Task: estimate the HSE06-D3(BJ)//r2SCAN+rVV10 with a CCSD(T) cluster correction result for the etch step (*Si)2(*SiCl)Si• + NF3(g) → (*Si)2(*SiCl)SiF + NF2(g) (the dangling bond taking F from NF3) on chlorine-passivated Si(100)-2×1 surface with one chlorine atom on each dimer atom (cell area 1.18 nm²) (remark: this method missed its lab check on barriers; semilocal DFT tends to lower or remove radicals' barriers).
Answer: ΔE‡ relative to the adsorbed reactants 0.38 eV, E$_{TS}$ (relative to separated reactants) 0.25 eV, transition-state energy relative to the adsorbed products 3.63 eV and largest forward energy span between any two states of the reaction profile, including desorption 0.38 eV

Q: What does rev-vdW-DF2//r2SCAN+rVV10 give for the ligand transfer O* + TiF4 → O-TiF3* + F*, which hands F to a top Zn atom (originally bonded to 3 O) on bare wz-ZnO(10$\bar{1}$0) (1.34 nm² supercell) (remark: not checked against measurements; a higher saddle may lie on the way; the ligand ends on another atom; the saddle may be that of another motion)?
A: The intrinsic barrier from the adsorbed state is 0.83 eV, the E$_{TS}$ relative to the separated reactants is -1.02 eV and the activation energy of the reverse reaction is 0.83 eV.

Q: What does rev-vdW-DF2//r2SCAN+rVV10 give for the reaction Br* + H* → HBr(g) (recombinative desorption) at two neighbouring atoms of a step's edge (C-Br and C-H) on stepped (0001) surface of 4H-SiC (bilayer step height), all other surface sites capped by H (2.62 nm² supercell) (remark: r2SCAN+rVV10 missed its lab check on barriers; a spin crossing wasn't calculated; no saddle was found)?
A: The forward reaction barrier, E$_a$,fwd is 3.24 eV.

Q: What does rev-vdW-DF2//r2SCAN+rVV10 give for the reaction O-H* + Si2H6 → O-SiH2(SiH3)* + H2 (first ligand exchange) on α-cristobalite SiO2(101) with 4.9 single silanols per nm² (1.63 nm² cell) (remark: r2SCAN+rVV10 missed its lab check on barriers)?
A: The barrier height ΔE‡ referenced to the adsorbed reactant state is 1.62 eV, the energy of the transition state with respect to the infinitely separated reactants is 1.29 eV, the transition-state energy relative to the adsorbed products is 2.25 eV and the maximum rise in energy from any state to a later one on the full reaction and desorption profile is 1.62 eV.

Q: What does r2SCAN+rVV10 give for the reaction Si-O + HF → Si-F + H-O of one molecule with one Si-O bond in Si$_4$O$_5$N$_2$ in non-crystalline form (for the bond with the lowest-energy transition state found) (remark: barely checked against measurements; a learned potential made the glass; probably about 0.2 eV too low, to judge by coupled cluster on molecules)?
A: The activation energy relative to the molecule's lowest-energy state next to the bond is 0.64 eV.

Q: What does RPBE//r2SCAN+rVV10 give for the etch step *In + *PH + HF(g) + NH3(g) → *In-F + *PH-H + NH3(g) (HF splitting its H-F bond over In and PH, with NH3 as the proton's relay) on InP(100)-(2×2), ending in P dimers with one H each (1.39 nm² supercell) (remark: not checked against measurements)?
A: The intrinsic barrier from the adsorbed state is 0.84 eV, the E$_{TS}$ relative to the separated reactants is 0.21 eV and the E$_{TS}$ − E$_{products}$(ads) is 0.41 eV.

Q: What does r2SCAN+rVV10 give for the reaction SiH4(g) → SiH3* + H* (dissociative adsorption) at two bonded surface atoms (bare Ge and bare Ge) on Si(110) surface with all other surface sites capped by H (1.25 nm² supercell) (remark: this method missed its lab check on barriers)?
A: The forward reaction barrier from the adsorbed state is 0.67 eV, the TS energy vs. separated reactants is 0.36 eV, the activation energy of the reverse reaction is 2.10 eV and the effective energy barrier (largest climb from any state to any later state on the path) is 0.67 eV.

Q: What does ωB97M-V//r2SCAN+rVV10 give for the reaction CH3* + H* → CH4(g) (recombinative desorption) at two bonded surface atoms (Al-CH3 and N-H) on otherwise bare GaN(10$\bar{1}$0) (1.32 nm² supercell) (remark: r2SCAN+rVV10 missed its lab check on barriers)?
A: The forward reaction barrier, E$_a$,fwd is 2.12 eV.

Q: What does RPBE//r2SCAN+rVV10 give for the etch step (*Ge)3GeH + HF(g) → (*Ge)2GeHF + *GeH (HF breaking the Ge-Ge back bond) on Ge(111), with one H on each top Ge atom (1.25 nm² cell) (remark: r2SCAN+rVV10 missed its lab check on barriers)?
A: The ΔE‡ relative to the adsorbed reactants is 2.06 eV, the E$_{TS}$ (relative to separated reactants) is 2.06 eV and the reverse barrier height is 1.11 eV.

Task: estimate the r2SCAN+rVV10 result for the etch step HBr(g) → Br (on 1 Al) + H (on 1 O) (HBr splitting its H-Br bond, starting over Al and O) on clean α-Al$_2$O$_3$(1$\bar{1}$02) surface (cell area 1.22 nm²) (remark: not checked against measurements; no saddle was found).
Answer: energy barrier measured from the path's initial state 0.00 eV

Task: estimate the rev-vdW-DF2//r2SCAN+rVV10 result for the reaction HfCp2Me2 → Hf(C5H5)2Me* + Me* (with one of the surface's OH pulled off it and onto the Hf in the product's settled form, so that the unit has no bond to the surface; HfCp2Me2 = bis(cyclopentadienyl)dimethylhafnium) on Cu2O(100) with 5.6 bridging OH per nm² (a model of copper's native oxide) (1.43 nm² cell) (remark: r2SCAN+rVV10 missed its lab check on barriers).
Answer: transition-state energy relative to the adsorbed state 1.03 eV and apparent activation energy relative to the separated reactants 0.28 eV

Q: What does rev-vdW-DF2//r2SCAN+rVV10 give for the reaction HfCl4 → HfCl3* + Cl* at a full inhibitor layer of butanal (bound by butanal → C4H7O* + ½ H2; 5.6 per nm²) on TiN(100) (clean surface) (surface cell area 1.78 nm²) (remark: not checked against measurements; an unconfirmed saddle; its electronic state is in doubt; other bonds change too)?
A: The transition-state energy relative to the adsorbed state is 0.19 eV.

Task: estimate the RPBE//r2SCAN+rVV10 result for the etch step (*N)2SiF2 + CHF3(g) → (*N)SiF3 + *N(CHF2) (CHF3 breaking the Si-N back bond; once the site has reacted with 1 HF) on amorphous Si$_3$N$_4$ with F and NH surface densities of 4.3 and 4.3 nm⁻², respectively (cleavage of the 1.72 Å bond of the Si initially coordinated by F at 1.58 and 1.58 Å and N at 1.72 and 1.74 Å, cell area 1.16 nm²) (remark: r2SCAN+rVV10 missed its lab check on barriers; its edge-sharing tetrahedra may be unusually reactive; one patch of a glass that a learned potential made; one site of one small amorphous model; the surface is metastable, as it has a lower form).
Answer: ΔE‡ relative to the adsorbed reactants 3.14 eV, E$_{TS}$ (relative to separated reactants) 3.18 eV, reverse barrier height 3.16 eV and overall reaction barrier, taken as the greatest climb from any state to one after it 3.18 eV

Q: What does RPBE//r2SCAN+rVV10 give for the reaction aniline → NHPh* + H* (by N-H scission) on bare Cu(100) (1.01 nm² cell) (remark: r2SCAN+rVV10 missed its lab check on barriers)?
A: The transition-state energy relative to the adsorbed state is 1.17 eV and the apparent activation energy relative to the separated reactants is 1.94 eV.

Q: What does optB88-vdW//r2SCAN+rVV10 give for the reaction RuCpEt(CO)2 → C9H9O2Ru* + H* (by C-H scission; RuCpEt(CO)2 = dicarbonyl(cyclopentadienyl)(ethyl)ruthenium) on clean molybdenum (110) surface (surface cell area 1.12 nm²) (remark: r2SCAN+rVV10 missed its lab check on barriers)?
A: The transition-state energy relative to the adsorbed state is 0.30 eV and the apparent activation energy relative to the separated reactants is -3.39 eV.

Task: estimate the optB88-vdW//r2SCAN+rVV10 result for the reaction Ru(acac)2(CO)2 → C12H13O6Ru* + H* (by C-H scission; Ru(acac)2(CO)2 = bis(acetylacetonato)dicarbonylruthenium) on clean tungsten (110) surface (surface cell area 1.48 nm²) (remark: r2SCAN+rVV10 missed its lab check on barriers; a lower path may exist; crowded by its periodic images; the adsorbed molecule has a nearly broken bond).
Answer: transition-state energy relative to the adsorbed state 1.35 eV